{"compound": "Ca12MgAg6 intermetallic", "space_group": "Im-3", "method": "r²SCAN", "plasma frequency [eV]": 2.88, "rms Fermi velocity [×10⁵ m/s]": 3.49, "resistivity times mean free path [×10⁻¹⁶ Ω m²]": 22.4}
{"compound": "LaCu3Si2", "space_group": "C2/m", "method": "r²SCAN", "states at the Fermi level per eV per atom of its element (La 5d)": 0.45, "states at the Fermi level per eV per atom of its element (La 4f)": 0.078, "states at the Fermi level per eV per atom of its element (Cu 3d)": 0.11, "states at the Fermi level per eV per atom of its element (Si 3p)": 0.37}
{"compound": "thallium barium bismuth oxide (TlBa2BiO6)", "space_group": "C2/m", "method": "r2SCAN shifted to the HSE06 gap", "theoretical onset above band gap [eV]": 0.62, "onset of direct absorption at 10 per μm [eV]": 1.54, "direct absorption at 589 nm [per μm]": 14, "efficiency of an ideal solar cell 0.5 μm thick by direct absorption [%]": 11.3}
{"compound": "yttrium copper tin telluride (YCuSnTe3)", "space_group": "Pnma", "method": "r2SCAN+rVV10", "field gradient Vzz (Y) [×10²¹ V/m²]": -1.65, "field gradient's asymmetry (Y)": 0.23, "field gradient Vzz (Cu) [×10²¹ V/m²]": -1.56, "field gradient's asymmetry (Cu)": 0.88, "quadrupole coupling size (Cu) [MHz]": 8.27, "highest NQR line (Cu) [MHz]": 4.64}
{"compound": "ordered Sr2CuW0.8Mo0.2O6", "space_group": "I4/m", "method": "r2SCAN+U", "sizes of spin moments (with spin-orbit coupling, Cu) [μB]": 0.73}
{"compound": "Pt6AuAl", "space_group": "P4/mmm", "method": "r²SCAN", "interband ε2 (0.5 eV)": 100, "interband ε2 (0.75 eV)": 63, "interband ε2 (1 eV)": 39, "interband ε2 (1.25 eV)": 31, "interband ε2 (1.5 eV)": 26, "interband ε2 (2 eV)": 23}
{"compound": "potassium chromium vanadium bromide (KCrVBr6)", "space_group": "P-31c", "method": "HSE06", "theoretical least direct gap [eV]": 1.82}
{"compound": "SrAg3In4", "space_group": "P4/mmm", "method": "r²SCAN", "interband ε2 (3 eV)": 7.8, "interband ε2 (5 eV)": 2.8}